crystal; symmetry; case; theory; result
orthorhombic LiO2; -; -; DFT-HSE06; calculated energy gap 2.2 eV
Dy2Fe14Al3; R-3m; (10-11) surface; the study of adsorption in BEEF-vdW (on RPBE's structures); "σ_BEEF-vdW(ΔE_ads(H)) 0.07 eV; σ_BEEF-vdW(ΔE_ads(S)) 0.23 eV; σ_BEEF-vdW(ΔE_ads(H) − ΔE_ads(S)) 0.25 eV"
PtSiSb; Pbca; -; DFT-HSE06; calculated energy gap 0.4 eV
BiTiNbO6; P1; neutral O vacancy, O-rich; r²SCAN+U; ΔE_f 4.5 eV
ScTe3; P2_1/m, #11; -; r²SCAN+rVV10; minimum site-exchange energy of two unlike atoms 1.12 eV
CF3ORb; P2_1/c, #14; -; DD-RSH-CAM with spin-orbit coupling; calculated E_g^dir − E_g (DD-RSH-CAM) 0.00 eV
O9P4; R-3c, #167; -; r²SCAN+rVV10; compression modulus 22 GPa
K7Ca8PbBi8Cl48; P-1; -; HSEsol; volume per atom 32 A^3/atom
As4Be2GeSn; I-4, #82; -; DFT-r2SCAN; static permittivity ε_s in the screened Coulomb potential of a point charge 12.8
Pb3SnTe4; R-3m, #166; -; HSE06+D3; calculated energy gap 0.8 eV
3R-MoSe2; -; -; HSE06 with spin-orbit coupling; "ΔE_g (smallest vertical gap minus band gap, HSE06 with SOC) 0.35 eV; SOC-induced band gap narrowing (HSE06) 0.04 eV"
GeO4Sn; P-42_1m, #113; -; DFT-HSE06; "calculated E_g^dir 3.07 eV; calculated band gap with SOC 3.07 eV"